Compound & Space group & Theory & Remark & net magnetization [μ_B/atom] \\
\hline
Cs2CuCdGaS4 & Ima2 & r2SCAN & - & 0.00 \\
Tb2Ir2Ge & C2/c & r2SCAN & 4f moments left out & 0.00 \\
germanium selenide & Pca2_1 & r2SCAN+D4 & - & 0.00 \\
LiBe2AlS4 & Pna2_1 & r2SCAN & - & 0.00 \\
Y8P6N & Fm-3m & r2SCAN & - & 0.08 \\
Ba3SnO & Imma & r2SCAN & - & 0.00 \\
ZrNb10N & P4/nmm & r2SCAN & - & 0.00 \\
Pd6Ga2O9 & F222 & r2SCAN & - & 0.00 \\
RbCu2NbTe4 & Ama2 & r2SCAN+rVV10 & - & 0.00 \\
Ge3P5 & C2/m & HSE06 & - & 0.00 \\
MoB3As5 & P6_3mc & r2SCAN & - & 0.00 \\
KAsS2 & R-3 & r2SCAN+rVV10 & - & 0.00 \\
BaPbHf2S6 & Pmn2_1 & HSEsol & - & 0.00 \\
Hf4AsN4Br2 & R-3m & r2SCAN+D4 & - & 0.00 \\
Eu2Ta4WMoS12 & Amm2 & r2SCAN & the magnetic order is undecided & 0.70 \\
La2RuIrB2 & P2_1 & PBEsol & - & 0.00 \\
ZrTi2Nb2In & P4mm & r2SCAN & - & 0.00 \\
TiCuAl2 & P4/mmm & r2SCAN & - & 0.00 \\
KBa3POTe & I4mm & r2SCAN & - & 0.00 \\
Zn2SnSiN4 & Pmn2_1 & r2SCAN & - & 0.00 \\
Ge7AsTe6 & R-3 & revTPSS & - & 0.00 \\
(SOF3)(BF4) & R3m & HSE06+D3 & - & 0.00 \\
ScZrNi4B4C2 & P4/mmm & r2SCAN & - & 0.00 \\
NiIrO4 & Cmmm & r2SCAN & - & 0.00 \\
Ba3Al2Bi4 & C2/c & HSE06 & - & 0.00 \\
Bi2Sb2C3H6Te5Cl2 & P1 & r2SCAN & - & 0.00 \\
YAg3OBr4 & P4/nmm & r2SCAN & - & 0.00 \\
HoCu3CrTi3O12 & R-3 & r2SCAN+U & 4f moments left out & 0.00 \\
HfSnS3 & Cmc2_1 & r2SCAN+rVV10 & - & 0.00 \\
GeSiC2 & P3m1 & r2SCAN & - & 0.00 \\
Ag6Sn3Ge4Si3P12 & R3 & r2SCAN+rVV10 & - & 0.00 \\
MgHgO2 & R-3m & HSE06 & - & 0.00 \\